amorphous HfO2 surface with an OH density of 6.7 nm⁻², reaction O-H* + Hf(NMe2)4 → O-Hf(NMe2)3* + HNMe2 (Hf(NMe2)4 = tetrakis(dimethylamido)hafnium) at a full inhibitor layer of FC6H4NH2 (bound by FC6H4NH2 + OH* → C6H5NF* + H2O; 3.3 per nm²), less one molecule per cell,, at a gas pressure of 10 Pa, in a 1.19 nm² simulation cell / transition-state theory on ωB97M-V//r2SCAN+rVV10 (remark: not checked against measurements; one patch of a glass that a learned potential made; with estimated vibrations) / log10 of the net rate per site in s⁻¹, ignoring competing reactions (150 °C): 0.4 / log10 of the net rate per site in s⁻¹, ignoring competing reactions (250 °C): -0.8 / log10 of the net rate per site in s⁻¹, ignoring competing reactions (350 °C): -1.6
amorphous SiO2 surface with an OH density of 4.1 nm⁻², reaction O-H* + Co(iPr-amd)2 → O-Co(iPr-amd)* + HiPr-amd (Co(iPr-amd)2 = bis(N,N'-diisopropylacetamidinato)cobalt) at a full inhibitor layer of (dimethylamino)trimethylsilane (bound by SiMe3(NMe2) + H* → SiC3H9* + C2H7N; 2.8 per nm²), less one molecule per cell,, at a gas pressure of 10 Pa, in a 1.45 nm² simulation cell / transition-state theory on HSE06-D3(BJ)//r2SCAN+rVV10 (remark: not checked against measurements; one patch of a glass that a learned potential made; the slab has a lower form; with estimated vibrations) / log10 of the net rate per site in s⁻¹, ignoring competing reactions (150 °C): -1.5 / log10 of the net rate per site in s⁻¹, ignoring competing reactions (250 °C): -2.2 / log10 of the net rate per site in s⁻¹, ignoring competing reactions (350 °C): -2.7
non-crystalline Si3N4 with 4.3 surface NH2 and 4.3 surface NH per square nanometer, reaction N-H* + Hf(NMe2)4 → N-Hf(NMe2)3* + HNMe2 (Hf(NMe2)4 = tetrakis(dimethylamido)hafnium) at a full inhibitor layer of phenol (bound by phenol → C6H5O* + H*; 1.7 per nm²), less one molecule per cell,, 1.16 nm² periodic slab model / rev-vdW-DF2//r2SCAN+rVV10 (remark: not checked against measurements; its edge-sharing tetrahedra may be unusually reactive; one patch of a glass that a learned potential made; the slab has a lower form) / transition-state energy (relative to the separated reactants): -0.50 eV / activation barrier (from the adsorbed state): 0.43 eV / shift of the transition-state energy by the inhibitor (inhibited less uninhibited surface, each at its best site): 0.13 eV / reaction energy (from the separated reactants to the adsorbed products): -1.04 eV / reaction energy (from the separated reactants to the separated products): -0.99 eV
Si0.5Ge0.5(100) with OH on the Si end and H on the Ge end of each dimer, placed on alternate sides of the row, reaction MoO2Cl2 → MoO2Cl* + Cl* (opening one of the surface's Si-Ge bonds), at a gas pressure of 10 Pa, in a 1.22 nm² simulation cell / transition-state theory on r2SCAN+rVV10 (remark: this method missed its lab check on sticking probabilities; a lower, reacted state exists; one random arrangement of the alloy; other bonds change too; with estimated vibrations) / log10 of the prefactor of the reaction from the adsorbed state in s⁻¹ (250 °C): 12.7 / log10 of the rate constant of the reaction from the adsorbed state in s⁻¹ (250 °C): 5.8
amorphous TiO2 with 4.1 OH nm⁻² after the reaction O-H* + MoO2Br2 → O-MoO2Br* + HBr, reaction MoO2Br* + H2 → MoHO2* + HBr, at a gas pressure of 10 Pa, in a 1.46 nm² simulation cell / transition-state theory on rev-vdW-DF2//r2SCAN+rVV10 (remark: not checked against measurements; one patch of a glass that a learned potential made; the precursor's own reaction is doubtful) / Arrhenius activation energy of the reaction from the adsorbed state (250 °C): 1.18 eV / log10 of the rate constant of the reaction from the adsorbed state in s⁻¹ (250 °C): -1.7 / log10 of the reverse rate constant in s⁻¹ (250 °C): 9.0 / Arrhenius activation energy of desorption of the gaseous product (250 °C): 0.30 eV / log10 of the rate constant of desorption of the gaseous product in s⁻¹ (250 °C): 12.1 / log10 of the reaction probability per collision (250 °C): -14.3
bare Cu(111) surface, reaction C4H9S* + H2 → Et2S + H* at a full inhibitor layer of diethyl sulfide (bound by Et2S → C4H9S* + ½ H2; 2.7 per nm²), 1.48 nm² periodic slab model / r2SCAN+rVV10 (remark: this method missed its lab check on layers' densities and losses; other bonds change too) / reaction energy (from the separated reactants to the separated products): -0.13 eV / desorption energy of the gaseous product: 0.85 eV
bare W(110) surface, MoCl5 adsorbed on a full inhibitor layer of phenol (bound by phenol → C6H5O* + ½ H2; 2.7 per nm²), at a gas pressure of 10 Pa, in a 1.48 nm² simulation cell / transition-state theory on optB88-vdW//r2SCAN+rVV10 (remark: not checked against measurements; with estimated vibrations) / log10 of the equilibrium fractional coverage by the intact molecule, ignoring reactions (400 °C): -1.1
bare amorphous Al2O3 substrate, bis(ethylcyclopentadienyl)ruthenium adsorbed on a full inhibitor layer of aniline (bound by aniline → C6H6N* + H*; 2.7 per nm²), less one molecule per cell,, 1.11 nm² periodic slab model / ωB97M-V//r2SCAN+rVV10 (remark: not checked against measurements; crowded by its periodic images; one patch of a glass that a learned potential made) / molecular adsorption energy (negative if bound): -1.53 eV